PtNb$_2$Te$_6$ [C2/m, no. 12]
functional: optB86b-vdW
volumetric mass density: 7.88 g/cm³
energy relative to the most stable decomposition products: 45 meV per atom
electronic DOS g(E$_F$): 0.21 per eV per atom

AlFeMn [P6$_3$/mmc, no. 194]
functional: r2SCAN
largest local moment: 3.48 μ_B
net magnetization: 1.73 T
magnitude of the spin polarisation of the Fermi-level density of states: 41 %
energy advantage of parallel spin alignment over the best alternative arrangement: 27 meV per magnetic atom

SnSrO$_2$ [Pmmn, no. 59]
functional: r2SCAN+rVV10
volume: 20.5 A^3/atom

layered perovskite Ti$_2$Ca$_3$O$_7$, (110) surface plane
functional: r2SCAN+rVV10
E$_{surf}$: 1.29 J/m2

TiSi2O6 [P42/mnm]
functional: r2SCAN
κ$_L$ along a at room temperature (BTE, r2SCAN): 14.05 W/mK
lattice thermal conductivity along the b axis at room temperature (BTE, r2SCAN): 14.05 W/mK
lattice thermal conductivity along [001] at room temperature obtained by solving the BTE with r2SCAN force constants: 16.82 W/mK
phonon mean free path at 50% cumulative lattice thermal conductivity at room temperature (BTE, r2SCAN): 18.9 nm
isotopically pure average lattice thermal conductivity at room temperature (r2SCAN, BTE): 15.12 W/mK
τ$_{4ph}$⁻¹/τ$_{tot}$⁻¹ for heat-carrying modes (r2SCAN-BTE, T = 300 K): 4.6 %

Zn$_3$Y$_2$ [Immm, no. 71]
functional: r2SCAN
bulk modulus B$_0$: 70 GPa

enargite Cu$_3$AsS$_4$
functional: r2SCAN+rVV10
volumetric mass density: 4.58 g/cm³
energy relative to the most stable decomposition products: 25 meV per atom
cohesive energy E$_c$: 3.75 eV atom⁻¹
measured: density = 4.4 g/cm³ (enargite, specific gravity)

AlCuTeSe [Cc, no. 9]
functional: r2SCAN+rVV10
largest longitudinal-mode acousto-optic figure of merit: 10.20 10⁻¹⁵ s³/kg
highest value of the Brillouin figure n⁷p²/(ρv): 176.9 10⁻⁹ m² s/kg
pressure coefficient of the mean refractive index: -1.44 10⁻³ per GPa
largest stress-optical coefficient: 36.6 per TPa

Pd7Se4 [P21212], (100) surface
functional: r2SCAN
E$_{surf}$: 0.92 J/m2

orthorhombic SnMgN$_2$, (120) surface plane
functional: r2SCAN+rVV10
E$_{vac}$ − E$_{VBM}$: 4.72 eV

Mn$_4$YLaSi$_4$ [P4/mmm, no. 123]
functional: r2SCAN
magnetic moment per atom: 0.00 μ_B/atom

Ag$_2$Se [Pnma, no. 62]
functional: r2SCAN+rVV10
ΔH$_f$: -0.11 eV atom⁻¹
measured: Ag2Se (α (naumannite), P212121): formation enthalpy = -42.73 kJ/mol (solid-state EMF cell)

In$_2$Mg$_3$Se$_6$ [R3, no. 146]
functional: an independent-particle absorption spectrum (r2SCAN, shifted to HSE06's gap)
calculated optical absorption edge minus bandgap: 0.37 eV
birefringence Δn at 589 nm: 0.019
optical constant n at 589 nm: 2.51

Al$_2$GeTe [I$\bar{4}$2d, no. 122]
functional: r2SCAN+rVV10
volumetric mass density: 3.98 g/cm³
energy relative to the most stable decomposition products: -1 meV per atom
cohesive energy E$_c$: 3.76 eV atom⁻¹

Mg2Ga2Se5 [P-3m1]
functional: rev-vdW-DF2
calculated energy band gap: 0.32 eV

scheelite-type TcAgO$_4$
functional: r2SCAN
magnetic moment per atom: 0.00 μ_B/atom